Computed values

Formula & Symmetry & System & Functional & Remark & Substitution energy [eV] \\
\hline
orthorhombic Y$_3$Sc$_4$N$_7$ & Imm2, No. 44 & $\mathrm{C_{N}}$ center (site 3 of 7), 1-in-14 replacement & PBEsol & - & 3.92 \\
Zr2TiMoC4 & R3m & B substituting for C (next to 3 Mo and 3 Zr), 1 in 16 & r2SCAN & - & 0.16 \\
orthorhombic YRhGa & Pnma, No. 62 & $\mathrm{In_{Ga}}$ center, 1-in-8 replacement & r2SCAN & - & 0.46 \\
tetragonal InGa$_3$ & P4mm, No. 99 & $\mathrm{Cd_{In}}$ center, 1-in-8 replacement & PBEsol & - & 0.06 \\
LiCd2GaSe4 & I-4 & Pb substituting for Li, 1 in 4 & optB88-vdW & doubtful: it includes the strain energy of another functional's geometry & 2.95 \\
wolframite indium niobate & - & $\mathrm{Ir_{Nb}}$ center, 1-in-4 replacement & optB88-vdW & doubtful: it includes the strain energy of another functional's geometry & 8.39 \\
cubic hafnium(IV) nitride & - & $\mathrm{Pd_{Hf}}$ center, 1-in-12 replacement & r2SCAN+rVV10 & - & 8.30 \\
Cu3Al & Pmmn & Bi substituting for Al, 1 in 8 & r2SCAN & doubtful: two programs disagree under PBEsol & 2.38 \\
corundum-type In2O3 & R-3c & Sr substituting for In, 1 in 16 & r2SCAN & - & 0.15 \\
hexagonal MgMoN$_2$ & P6$_3$/mmc, No. 194 & $\mathrm{Pd_{Mg}}$ center, 1-in-8 replacement & PBEsol & - & 5.09 \\
cubic Co$_7$Si & Fm$\bar{3}$m, No. 225 & $\mathrm{Al_{Si}}$ center, 1-in-4 replacement & SevenNet-0 (machine-learned potential) & - & 0.05 \\
tetragonal MnCoGa$_2$ & P4/mmm, No. 123 & $\mathrm{Ir_{Co}}$ center, 1-in-8 replacement & r2SCAN & doubtful & -0.36 \\